PBEsol against the same mixture predicts that triclinic BrClPt in P1̄ (compare: mixture) has an energy above the competing phase assemblage at the GGA-PBEsol level of 43 meV per atom.

PBEsol against the same mixture relaxed again predicts that orthorhombic CaEr₆Ir₂Po₂ in Imm2 (compare: mixture) has an energy above the competing phase assemblage at the GGA-PBEsol level of 60 meV per atom.

PBEsol against the same mixture gives 1T-Li₂MnO₂ (compare: mixture) an energy above the competing phase assemblage at the GGA-PBEsol level of 186 meV per atom.

PBEsol against the same mixture predicts that Li5MnN4 in Pmmn (compare: mixture) has an energy above the competing phase assemblage at the GGA-PBEsol level of -39 meV per atom.

PBEsol against the same mixture gives tetragonal Cd₃K₈Li₈S₁₁ in I4̄m2 (compare: mixture) an energy above the competing phase assemblage at the GGA-PBEsol level of 37 meV per atom.

PBEsol against the same mixture relaxed again predicts that rhombohedral CaMnO₆Tc₂ in R3 (compare: mixture) has an energy above the competing phase assemblage at the GGA-PBEsol level of 118 meV per atom.

PBEsol against the same mixture predicts that BiZnO2Cl in P4mm (compare: mixture) has an energy above the competing phase assemblage at the GGA-PBEsol level of 35 meV per atom.

PBEsol against the same mixture predicts that tetragonal As₂Co₂Cs in I4/mmm (compare: mixture) has an energy above the competing phase assemblage at the GGA-PBEsol level of -148 meV per atom.

PBEsol against the same mixture predicts that rhombohedral O₃PbZr in R3c (compare: mixture) has an energy above the competing phase assemblage at the GGA-PBEsol level of 27 meV per atom.

PBEsol against the same mixture predicts that orthorhombic F₈PdSn in Imm2 (compare: mixture) has an energy above the competing phase assemblage at the GGA-PBEsol level of 30 meV per atom.

PBEsol against the same mixture predicts that trigonal CeCs₂O₈P₂ in P3̄m1 (compare: mixture) has an energy above the competing phase assemblage at the GGA-PBEsol level of -28 meV per atom.

PBEsol against the same mixture gives trigonal HfMoO₇Te in P3m1 (compare: mixture) an energy above the competing phase assemblage at the GGA-PBEsol level of 77 meV per atom.

PBEsol against the same mixture gives tetragonal IOU in P4/nmm (compare: mixture) an energy above the competing phase assemblage at the GGA-PBEsol level of 56 meV per atom.

PBEsol against the same mixture predicts that rhombohedral BeC₂N₂Pt in R3m (compare: mixture) has an energy above the competing phase assemblage at the GGA-PBEsol level of 391 meV per atom.

PBEsol against the same mixture predicts that orthorhombic NdO₃Sm in Cmc2₁ (compare: mixture) has an energy above the competing phase assemblage at the GGA-PBEsol level of 26 meV per atom.

PBEsol against the same mixture gives cubic perovskite BRh₃Sc (compare: mixture) an energy above the competing phase assemblage at the GGA-PBEsol level of -22 meV per atom.

PBEsol against the same mixture predicts that hexagonal B₂Ta (compare: mixture) has an energy above the competing phase assemblage at the GGA-PBEsol level of 33 meV per atom.

PBEsol against the same mixture gives trigonal CaO₆TeZr in P312 (compare: mixture) an energy above the competing phase assemblage at the GGA-PBEsol level of 48 meV per atom.

PBEsol against the same mixture gives tetragonal CaH₄Rb₂ in I4/mmm (compare: mixture) an energy above the competing phase assemblage at the GGA-PBEsol level of 22 meV per atom.

PBEsol against the same mixture gives monoclinic P₂Sc in P2₁/c (compare: mixture) an energy above the competing phase assemblage at the GGA-PBEsol level of 5 meV per atom.

PBEsol against the same mixture gives hexagonal N₅Ta₄Ti in P6₃/mmc (compare: mixture) an energy above the competing phase assemblage at the GGA-PBEsol level of 27 meV per atom.

PBEsol against the same mixture gives Cu2MnO4 in Imma (compare: mixture) an energy above the competing phase assemblage at the GGA-PBEsol level of 27 meV per atom.

PBEsol against the same mixture gives trigonal Cs₃O₁₈Sb₅Zn₄ in P321 (compare: mixture) an energy above the competing phase assemblage at the GGA-PBEsol level of 14 meV per atom.